First-principles data

| crystal | symmetry | system | theory | remark | result |
|---|---|---|---|---|---|
| monoclinic HfO2 | P21/c | C on O's site next to La on Hf's site, on the O site with 4 Hf neighbours at a mean 2.20 Å, net spin 1 μB at charge -2 and 0 μB at charge -3, in a metastable form at charge -3 | HSE06 hybrid DFT | the pair isn't bound at some charges; the host also self-traps holes; such barriers missed their lab check, and real ones can be far lower | hole capture barrier Eb (classical, CCD, initial charge state q = -3) 2.49 eV; Marcus activation energy for hole capture by the defect in charge state -3 2.40 eV |
| bixbyite indium sesquioxide | - | Ir dopant on an In site (Ir_In), charge +2, spin 1, on the In site with 6 O at a mean 2.18 Å, about Ci symmetry, nucleus: O with 4 In at 2.10 to 2.28 Å, 4.01 Å from the atom with the most spin, mean of 2 alike | r²SCAN on HSE06 geometries | - | oxygen-17 quadrupole coupling constant (QCC) -1.46 MHz; spin density integrated over the atom's Voronoi cell 0.033 electrons |
| P-site-doped BP (F-43m) with 6.7×10²⁰ Te atoms per cm³ (1.56% of that sublattice) | - | periodic dopants in charge state q = 0, undoped lattice parameters from r2SCAN | r2SCAN meta-GGA | not checked against measurements | average linear lattice strain if the cell were allowed to relax 0.239 %; doping-induced linear strain coefficient β (ε = βN) 3.57 Å^3; theoretical strain-induced band-gap shift (dopant lattice strain only) 0.010 eV |
| [Fe(H2O)6]³⁺(aq) + C6H8N3O2⁻(aq) ⇌ [Fe(C6H9N3O2)(OH)(H2O)3]²⁺(aq) + 2 H2O | - | ligand, in any protonation state: L-histidinate | PBE0-D3(BJ)/SMD//B3LYP-D4 with 12 explicit outer waters | the same calculation in ωB97M-V/SMD missed its lab check; the method's mean absolute error on like measurements is 3.3 log units | common logarithm of the equilibrium binding constant at 25 °C 13.0 |
| carbon on the silicon site near the interface of nitrided SiO2 on 4H-SiC(11-20) | - | 0.9 Å into the 4H-SiC from interface 1, at a site bonded to 1 C + 2 N + 1 O | HSE06 hybrid DFT | one site in one model; one charge is only metastable; this method missed its lab check; includes rebonding | E_opt(-2 → -1) above EV of 4H-SiC 2.14 eV; Franck-Condon relaxation energy in charge state -1 after the vertical transition from -2 1.70 eV; mass-weighted displacement ΔQ between charge states -1 and -2 7.3 amu^½ Å |
| Si(110), with one F on each top Si atom | - | etch step (*Si)SiF3 + Cl(g) → *Si• + SiClF3(g) (Cl• breaking the last Si-Si back bond; once the site has reacted with 2 F2), 1.25 nm² cell | rev-vdW-DF2//r²SCAN+rVV10 | not checked against measurements | ΔE_des of the gaseous product 0.22 eV |
| β-Si3N4(0001) with 6.0 NH2/nm² and 6.0 NH/nm² | - | band of the symmetric stretch of H bonded to two B (one mode per cell) at the reacting site after the step N-H* + B2H6 → N-B2H5* + H2, supercell cross-section 1.5 nm² | GGA-PBEsol | not checked against measurements; the product may have lower forms | infrared intensity per cell for polarization perpendicular to the surface 5.1 km/mol |
| wurtzite gallium mononitride | - | Sn–O complex (Sn_Ga–O_N), ground-state structure at each charge state q | HSE06 hybrid DFT | not checked against measurements | change in defect formation energy at -1.5% volumetric strain under hydrostatic deformation, charge state 0 184 meV; change in defect formation energy at +1.5% volumetric strain under hydrostatic deformation, charge state 0 -182 meV; formation energy at -2% (001) biaxial strain relative to the unstrained crystal, q = 0 390 meV; formation energy at +2% (001) biaxial strain relative to the unstrained crystal, q = 0 -442 meV; formation energy at -1% strain under [100] uniaxial stress relative to the unstrained crystal, charge state 0, energetically most favourable orientation 25 meV; formation energy at +1% strain under [100] uniaxial stress relative to the unstrained crystal, charge state 0, energetically most favourable orientation -98 meV |
| F-modified TiN(100) (N → 3 F, 5.6 per nm²), initially bare | - | recoil ejection of F from the surface, F atom 2.81 Å below the topmost atom, with 3 F-Ti bonds to the surface, 10.77 eV recoil along the outward surface normal, 0.71 nm² cell, 0 K, single trajectory | r²SCAN molecular dynamics | - | ΔE_pot(t = 5.21 fs) 0.67 eV; ΔE_pot(t = 10.69 fs) 2.04 eV; ΔE_pot(t = 15.65 fs) 3.55 eV; ΔE_pot(t = 22.46 fs) 5.11 eV; ΔE_pot(t = 30.44 fs) 5.82 eV; ΔE_pot(t = 37.9 fs) 6.15 eV |
| corundum (aluminium oxide) | - | Zr–F complex (Zr_Al–F_O), charge -1, spin 1/2, about C1 symmetry, nucleus: Al with 1 F at 1.73 Å and 5 O at 1.88 to 1.98 Å, 3.1 Å from the atom with the most spin | r²SCAN on HSE06 geometries | the isotropic part lacks core polarization | isotropic ²⁷Al HFCC 18.3 MHz; ²⁷Al dipolar hyperfine coupling b (A∥ = a_iso + 2b) 3.30 MHz |
| hydroxylated monoclinic ZrO2(-111) surface (4.5 bridging OH/nm²) | - | surface O atom (bonded to 3 Zr, and to Si of the adsorbate; 0.8 Å below the adsorbate-free surface's top heavy atom) beside intact adsorbed Si(OEt)4, 0.75 nm⁻² coverage | r²SCAN+rVV10 | a bond of the surface opens | shortest O–Zr bond 2.28 Å; largest bonded O–Zr distance 2.38 Å; surface–adsorbate O–Si bond length 1.74 Å |
| O at the Σ13 (510)[001] STGB in bcc W | - | 1 solute atom per 0.77 nm² | r2SCAN meta-GGA | not checked against measurements; the fracture surfaces are metastable | energy to move an interstitial solute from bulk W to the free surface, solute as found on cleavage (negative if bound) -5.10 eV |
| w-aluminium nitride | - | H–Hf complex (H_i–Hf_Al), charge +1, spin 1/2, about Cs symmetry, nucleus: Al with 4 N at 1.88 to 1.90 Å, 3.91 Å from the atom with the most spin, mean of 2 alike | PBEsol on HSE06 geometries | this charge is never the stable one; the sign means little, as η is near 1 | quadrupole coupling constant CQ(²⁷Al) 1.97 MHz |
| HfZrO4 (hafnium zirconate) | Pc | Ta–Al complex (Ta_Hf–Al_Zr), alloy with ordered site occupancies, energetically preferred defect structure taken separately for each charge | DD-r²SCAN | not checked against measurements | lowest principal value of the elastic dipole tensor for q = -2, EF = E_VBM (positive = expansive) -5.7 eV; P2 (principal elastic dipole components ordered P1 ≤ P2 ≤ P3, positive = expansive), q = -2, EF = E_VBM 0.3 eV; largest principal elastic dipole component, q = -2, Fermi level referenced to and set at the VBM (positive sign for lattice dilation) 10.3 eV |
| SiH2I2* on Si-terminated Mo5Si3(110) | - | - | r²SCAN+rVV10//rev-vdW-DF2 | the same calculation in rev-vdW-DF2 missed its lab check on binding energies; some starts fell apart, so it may be short-lived | harmonic Gibbs free energy of adsorption at 10 Pa and 200 °C -0.74 eV; harmonic Gibbs free energy of adsorption at 10 Pa and 300 °C -0.46 eV; harmonic Gibbs free energy of adsorption at 10 Pa and 400 °C -0.19 eV |
| a 2-atom Pd cluster on monolayer MoSe2 | - | lowest form found, unreacted with the surface | HSE06+D3(BJ)//r²SCAN+rVV10 | the same calculation in r2SCAN+rVV10 missed its lab check | cluster binding energy per atom vs. separated adatoms on the surface (positive = bound) 0.03 eV; detachment energy of one atom to an isolated adatom 0.05 eV; cohesive energy per atom of the adsorbed cluster, including its bonding to the surface, vs. free atoms (positive = bound) 2.24 eV |
| substitutional Ni on the Sc sublattice at the Σ3 (112)[1-10] symmetric tilt boundary in L12 Al3Sc | - | solute concentration per unit boundary area: 0.61 nm⁻² | r2SCAN meta-GGA | - | minimum Ni-Al distance 2.44 Å; expansion normal to the boundary relative to the clean boundary -0.08 Å |
| 4H-carborundum | P63mc | Ca dopant on a Si site (Ca_Si), 4H polytype, charge -1, spin 1/2, on the quasi-cubic site of Si, about Cs symmetry, nucleus: C with 3 Si at 1.80 to 1.81 Å and 1 Ca at 2.23 Å, 3.76 Å from the atom with the most spin, mean of 2 alike | DD-PBE0 on HSE06 geometries | - | isotropic HFCC for ¹³C 3.28 MHz; anisotropic ¹³C HFC A_aniso (A∥ = A_iso + 2A_aniso) 5.08 MHz; spin density integrated over the atom's Voronoi cell 0.049 electrons |
| InGaZnO4:Re (R3m, 11.1% substitution on the Zn site, [Re] = 1.4×10²¹ cm⁻³) | - | crystal whose Ga and Zn sit in distinct layers, charge-neutral dopants in a periodic supercell, lattice of the undoped host from r2SCAN, local symmetry 1, spin-orbit omitted | HSE06 on r²SCAN geometries | not checked against measurements; another form is close in energy, and other methods may prefer it | rms electron–impurity matrix element times supercell volume at momentum transfer 0.73 Å⁻¹, 1.51 eV from the band edge 24 eV Å³ |
| Ta2N (tantalum heminitride) | P-31m | interstitial Br (Br_i) diffusion, highest saddle point for 3D diffusion, Br coordinated by 5 Ta and 3 N, host Ta displaced from lattice sites | r2SCAN meta-GGA | - | lower local-mode energy ħω_⊥ of bromine transverse to the path (frozen host) 38 meV; higher vibrational energy ħω of Br perpendicular to the migration path (host atoms fixed) 45 meV |
| formation of HCO* and OH* from HCOOH* on molybdenum (321) precovered with CO at an areal density of 9.0 × 10¹⁴ cm⁻² | - | cell cross-section 1.11 nm^2 | harmonic transition-state theory on r²SCAN+rVV10//rev-vdW-DF2 | the same calculation in rev-vdW-DF2 missed its lab check on clean surfaces' barriers; the layer has a lower arrangement that the search missed; the barrier may be too high, as the path starts above the reactants' lowest state; the layer rearranges into a higher form than its reference, and a lower one may exist; the search may have missed a lower arrangement of the layer; any barrier to entering the layer is left out | log10 of the unblocked reaction probability per gas-surface encounter at 300 °C (no blocking by the layer) 0.0 |
| Si–Si cleavage step in silicon wet etching by aqueous HF2⁻ with NH4⁺ (cluster model SiHF2-SiH3) | - | 3 more waters included explicitly, 1 mol dm⁻³ etchant with its components already associated, proceeds associatively | B3LYP-D4/C-PCM | this method missed its lab check | free energy difference at 25 °C between the two points that fix the ωB97M-V barrier (upper minus lower) 86.9 kJ/mol |
| additional cobalt atom in the amorphous Sc2O3 matrix | - | averaged over the lowest-energy site in each cell | HSE06 on r²SCAN geometries | not checked against measurements; a learned potential made the glass; an electronic state is unsure | acceptor ionization energy (0/1-) 5.07 eV |
| dmap + CH3CH2OH → Hdmap + CH3CH2O, all adsorbed on Ni(111) | - | Hdmap: 1-dimethylamino-2-propanol, dmap: 1-dimethylamino-2-propoxide | harmonic transition-state theory on RPBE//rev-vdW-DF2 | the saddle has no imaginary mode on a rigid slab | log10(kf/s⁻¹) at 200 °C, per site at unit coverages 6.8; log10(kf/s⁻¹) at 300 °C, per site at unit coverages 7.6; log10(kf/s⁻¹) at 400 °C, per site at unit coverages 8.2; base-10 logarithm of the per-site reverse rate constant in s⁻¹ at 300 °C and unit coverages 7.9 |